Simulation summary

Compound	Method	VBM of InNbO4 relative to CdSe [eV]	CBM of InNbO4 relative to CdSe [eV]
InNbO4(110) (P2/c)/CdSe(110) (F-43m) interface	r2SCAN+rVV10 with HSE06 band edges	-2.14	1.34